Calculated properties

Ti at the Σ11 (113)[1-10] symmetric tilt grain boundary in bcc Mo, on the Mo site under the strongest compression, 1 solute/0.99 nm²; r²SCAN (remark: this method missed its lab check); segregation energy from a substitutional site in bulk Mo (negative if bound) 0.25 eV